{"compound": "OH-terminated amorphous SiO2 (4.1 OH nm⁻²)", "system": "reaction O-H* + O-Nb(NtBu)(NEt2)2* → (O)2Nb(NtBu)(NEt2)* + HNEt2 (later ligand exchange; following O-H* + Nb(NtBu)(NEt2)3 → O-Nb(NtBu)(NEt2)2* + HNEt2; the grafted Nb is bonded to one O of the surface), 1.45 nm² surface cell", "method": "HSE06-D3(BJ)//r²SCAN+rVV10", "remark": "may be largely strain; one patch of a glass that a learned potential made", "theoretical gap between the highest occupied and lowest unoccupied levels of the reacted thin slab (surface states included, any gaseous product removed) [eV]": 5.14, "vacuum-aligned highest occupied eigenvalue of the slab in the final state without any gas-phase product [eV]": -6.58, "energy of the slab's lowest unoccupied state relative to the vacuum level after reaction and removal of any gas-phase product [eV]": -1.44}